Computed values

baddeleyite-type hafnium dioxide, Ti_i defect, total magnetic moment 0 μB for q = +4 and 1 μB for q = +3 by HSE06 + one-dimensional multiphonon theory (remark: from an extrapolated curve; other routes probably dominate; such values missed their lab check badly, and real capture can be far faster) → direct nonradiative multiphonon electron capture cross section at T = 300 K, initial charge state +4 2.9e-24 cm², direct nonradiative multiphonon electron capture cross section at T = 450 K, initial charge state +4 5e-23 cm², direct multiphonon rate coefficient for electron capture at T = 300 K into the defect with initial charge q = +4 2.7e-17 cm³/s, apparent activation energy for thermally activated electron capture, from σ_n(T) near 300 K, capture at charge +4 0.14 eV
beta-carborundum, Ni_Si defect, total magnetic moment 0 μB for q = +2 and 1 μB for q = +1 by HSE06 + one-dimensional multiphonon theory (remark: such values missed their lab check badly, and real capture can be far faster) → hole capture cross section by direct multiphonon emission at 300 K for the defect in charge state +1 9.6e-18 cm², hole capture cross section by direct multiphonon emission at 150 K for the defect in charge state +1 2.3e-18 cm², hole capture cross section by direct multiphonon emission at 450 K for the defect in charge state +1 1.7e-17 cm², nonradiative hole capture coefficient at 300 K, direct multiphonon emission, for a centre initially in charge state +1 8.5e-11 cm³/s, E_a of the hole-capture cross-section σ_p(T) around 300 K (initial charge state q = +1) 0.04 eV
elemental silicon, Mg_Si defect, total magnetic moment 1 μB for q = -1 and 0 μB for q = -2 by HSE06 + one-dimensional multiphonon theory (remark: such values missed their lab check badly, and real capture can be far faster) → direct nonradiative multiphonon electron capture cross section at T = 300 K, initial charge state -1 2.7e-17 cm², direct nonradiative multiphonon electron capture cross section at T = 150 K, initial charge state -1 4.6e-18 cm², direct nonradiative multiphonon electron capture cross section at T = 450 K, initial charge state -1 6.2e-17 cm², direct multiphonon rate coefficient for electron capture at T = 300 K into the defect with initial charge q = -1 5.7e-10 cm³/s, apparent activation energy for thermally activated electron capture, from σ_n(T) near 300 K, capture at charge -1 0.06 eV
indium gallium zinc oxide in P2/m, monoclinic, Pt_Ga defect, no cation disorder, net spin moment per supercell 1 μB in charge state +2 and 0 μB in charge state +1 by HSE06 + one-dimensional multiphonon theory (remark: other routes probably dominate; depends on where the coupling is taken; such values missed their lab check badly, and real capture can be far faster) → direct nonradiative multiphonon electron capture cross section at T = 300 K, initial charge state +2 1.5e-22 cm², direct nonradiative multiphonon electron capture cross section at T = 150 K, initial charge state +2 5.3e-24 cm², direct nonradiative multiphonon electron capture cross section at T = 450 K, initial charge state +2 2.5e-21 cm², direct multiphonon rate coefficient for electron capture at T = 300 K into the defect with initial charge q = +2 3.5e-15 cm³/s, apparent activation energy for thermally activated electron capture, from σ_n(T) near 300 K, capture at charge +2 0.17 eV
low quartz (silicon(IV) oxide), Au_i defect, total spin moment of 1 μB in the 0 charge state and 0 μB in the -1 charge state, with a metastable structure in the 0 charge state by r2SCAN + one-dimensional multiphonon theory with HSE06 coupling (remark: one charge is never the lowest (negative U); other routes probably dominate; depends on where the coupling is taken; such values missed their lab check badly, and real capture can be far faster) → hole capture cross section by direct multiphonon emission at 300 K for the defect in charge state -1 6.4e-18 cm²
gallium mononitride, Si_N defect, total magnetic moment 1 μB for q = 0 and 0 μB for q = -1 by HISS + one-dimensional multiphonon theory with HSE06 coupling (remark: from an extrapolated curve; other routes probably dominate; such values missed their lab check badly, and real capture can be far faster) → hole capture cross section by direct multiphonon emission at 300 K for the defect in charge state -1 1.4e-21 cm²
α-aluminium oxide, Hf_Al defect, total magnetic moment 0 μB for q = -1 and 1 μB for q = -2 by r2SCAN + one-dimensional multiphonon theory with HSE06 coupling (remark: one charge would lose its carrier to a band; depends on where the coupling is taken; such values missed their lab check badly, and real capture can be far faster) → direct nonradiative multiphonon electron capture cross section at T = 300 K, initial charge state -1 3.9e-24 cm²
zinc-blende SiGe, Tc_Si defect, ordered compound, not a random alloy, M_tot(q = +1) = 2 μB, M_tot(q = 0) = 1 μB by HISS + one-dimensional multiphonon theory with HSE06 coupling (remark: other routes probably dominate; such values missed their lab check badly, and real capture can be far faster) → hole capture cross section by direct multiphonon emission at 300 K for the defect in charge state 0 1.7e-20 cm²
beta-Ga2O3 in C2/m, Tc on Ga's site, on the Ga site with 4 O neighbours at a mean 1.84 Å, net spin 1 μB at charge +3 and 2 μB at charge +2, in a metastable form at charge +2 by r2SCAN + one-dimensional multiphonon theory with HSE06 coupling (remark: other routes probably dominate; such values missed their lab check badly, and real capture can be far faster) → direct nonradiative multiphonon electron capture cross section at T = 300 K, initial charge state +3 3.7e-24 cm²
β-trisilicon tetranitride, Au_i defect, total magnetic moment 1 μB for q = 0 and 0 μB for q = -1 by HISS + one-dimensional multiphonon theory with HSE06 coupling (remark: such values missed their lab check badly, and real capture can be far faster) → direct nonradiative multiphonon electron capture cross section at T = 300 K, initial charge state 0 4.1e-21 cm²
CuAu-I ordered InGaAs2, Nb_Ga defect, total magnetic moment 1 μB for q = +1 and 2 μB for q = 0 by DD-r2SCAN + one-dimensional multiphonon theory with HSE06 coupling (remark: other routes probably dominate; such values missed their lab check badly, and real capture can be far faster) → direct nonradiative multiphonon electron capture cross section at T = 300 K, initial charge state +1 5.4e-22 cm²
hafnium zirconate in Pc, monoclinic, W_Hf defect, total magnetic moment 1 μB for q = +1 and 2 μB for q = 0 by DD-r2SCAN + one-dimensional multiphonon theory with HSE06 coupling (remark: other routes probably dominate; such values missed their lab check badly, and real capture can be far faster) → direct nonradiative multiphonon electron capture cross section at T = 300 K, initial charge state +1 2.5e-21 cm²
sinoite (disilicon dinitride oxide), H_i defect, total magnetic moment 0 μB for q = +1 and 1 μB for q = 0 by r2SCAN + one-dimensional multiphonon theory with HSE06 coupling (remark: a lower electronic state was found; one charge is never the lowest (negative U); one vibration describes it poorly; such values missed their lab check badly, and real capture can be far faster) → hole capture cross section by direct multiphonon emission at 300 K for the defect in charge state 0 3.6e-16 cm²